Calculations on the bcc Mo Σ13 (510)[001] symmetric tilt grain boundary containing Cu (area per solute atom of 0.76 nm²) with RPBE (remark: the same calculation in r2SCAN missed its lab check) yield a segregation energy from a substitutional site in bulk Mo (negative if bound) (most stable site) of -0.78 eV.